{"compound": "Mg4Ta2O9", "space_group": "P-3", "method": "SCAN", "remark": "doubtful: it includes the strain energy of another functional's geometry", "energy relative to the P-3c1 order with 50% unlike pairs [meV/atom]": 199.8}